polar orthorhombic (Pca21) ZrO2 with Co on 3.12% of the cation sites and compensating vacancies on 1.56% of the O sites, stress-free, one quasi-random Zr31CoO63 cell | DFT (LDA) (remark: not checked against measurements; the gap is narrow, which makes responses unsure) | bulk modulus (Voigt–Reuss–Hill average) 211 GPa | Hill-averaged shear modulus 101 GPa
rutile-type TiO2–SiO2 superlattice with (100) interfaces, 5 cation layers alternating with 1, unstressed P2/m phase, parent rutile axes, single-domain state at 0 K, strain held fixed | DFT (LDA) (remark: the same calculation in r2SCAN+rVV10 missed its lab check; undoped rutile TiO2 comes out much too soft) | average static dielectric constant 96.6 | zero-frequency relative permittivity along the layer normal 56.9 | zero-frequency relative permittivity along a 57.0 | zero-frequency dielectric constant for E ∥ b 65.1 | static dielectric tensor component εcc 168
a-InGaZnO4 cooled at a rate of 3 × 10¹² K/s, Ga atom (bonded to 4 O; 3.85 Å from the defect) at interstitial H (charge -1; as H on metal; nearest metals Zn at 1.8 Å, Zn at 2.0 Å, Ga at 2.0 Å, Ga at 2.8 Å and Zn at 3.1 Å) | LAK on r²SCAN geometries (remark: such values missed their lab check; a learned potential made the glass; usually not the lowest form at this charge) | C_Q(⁷¹Ga) 11.9 MHz
the reaction Rh(CH3)(PF3)2* + H* → Rh(PF3)2* + CH4* on Rh(211) | harmonic transition-state theory on RPBE//rev-vdW-DF2 (remark: the barrier may be far too high, as the path may not begin at the reactant's lowest pose) | log10 k_fwd (s⁻¹ per site, unit coverages) at 200 °C 3.0 | log10 k_fwd (s⁻¹ per site, unit coverages) at 300 °C 4.8 | log10 k_fwd (s⁻¹ per site, unit coverages) at 400 °C 6.1 | log10 of the reverse rate constant in s⁻¹ at 300 °C, per site at unit coverages -4.1
reaction Ni(dmap)* + O* → Ni(CH3N(CH2)CH2CH(CH3)O)* + OH* on Ni(111), dmap: 1-dimethylamino-2-propoxide | RPBE//rev-vdW-DF2 (remark: this method puts whole depositions too far uphill) | reaction energy for separately adsorbed reactants and products 0.63 eV
NiAl [Pm-3m], C-C pair (C off-centre on a vacant Ni site), CsCl type structure, 108-site supercell, 3.43 Å apart, on lattice sites 2.86 Å apart, sharing no host neighbours, each C beside 1 Ni and 4 Al | RPBE on rescaled r²SCAN geometries (remark: not checked against measurements; the lone C has another site of nearly the same energy; may include binding to the vacancy beside C) | pair binding energy (positive when binding is favorable) 0.329 eV
thermal ALD of PtSi on Si-terminated PtSi(011) (axes b < a < c) from Pt(acac)2, then Si2Cl6, then H2, doses: 10 Pa for 2 s then 100 Pa for 10 s then 100 Pa for 10 s, with 5 s purges, acac: acetylacetonate | a mean-field microkinetic model on rev-vdW-DF2 (worse than guessing on published processes) (remark: this model missed its lab check; the model has no sink for the precursor's carbon, so any that stays limits growth; saturation is unsure, as dense layers rebuild the surface; self-limited growth, off the film's composition; not yet steady) | net Pt loading per cycle at T = 400 °C 0.69 atoms/nm² | net Si loading per cycle at T = 400 °C 0.097 atoms/nm²
Sb_Si in IrSi(011) (Si-terminated, top-plane site), lattice constants ordered b < a < c | rev-vdW-DF2 (remark: this method missed its lab check on pure metals; reference state: a whole plane shifted sideways, so it may depend on the slab's size) | energy of the impurity at this site relative to the same kind of site 4.5 Å deep (negative means more stable here) -1.57 eV